Computed values

| Crystal | System | Functional | Remark | Result |
|---|---|---|---|---|
| OH-terminated α-cristobalite SiO2(101), 4.9 single SiOH/nm² | reaction O-SiMe2(NMe2)* + NH2 → O-SiMe(NMe2)(CH2)* + NH3 (hydrogen abstraction by a radical; following O-H* + SiMe2(NMe2)2 → O-SiMe2(NMe2)* + HNMe2; the grafted Si is bonded to one O of the surface), surface supercell of 1.63 nm² | ωB97M-V//r²SCAN+rVV10 with a CCSD(T) cluster correction | not checked against measurements; depends on whether the radical takes a hydrogen bond | activation barrier (from the adsorbed state) 0.62 eV; transition-state energy (relative to the separated reactants) 0.41 eV; reverse barrier (from the adsorbed products) 0.81 eV |
| hydrogen-passivated Si(100)-2×1 surface with one hydrogen atom on each dimer atom | etch step (*Si)2(*SiH)Si(OH) + H2O(g) → (*Si)(*SiH)Si(OH)2 + *SiH (H2O breaking the Si-Si back bond), in-plane cell area of 1.18 nm² | HSE06-D3(BJ)//r²SCAN+rVV10 with a ωB97M-V cluster correction | r2SCAN+rVV10 missed its lab check on barriers | activation barrier (from the adsorbed state) 1.63 eV; transition-state energy (relative to the separated reactants) 1.18 eV; reverse barrier 1.57 eV |